Computed values

Crystal & Symmetry & Theory & Remark & CBM effective mass [m_0] \\
\hline
NbO$_{6}$SbTi & P-1, triclinic & r²SCAN & doubtful & 2.02 \\
BrClN$_{2}$Ti$_{2}$ & Pmm2, orthorhombic & PBEsol+U & doubtful & 0.46 \\
O$_{4}$TiV & P2$_{1}$/m, monoclinic & GGA-PBE & doubtful: the gap is so narrow that the bands may be inverted & 1.50 \\
Sr2SbNbO6 & Pmm2 & GGA-PBE & doubtful & 2.01 \\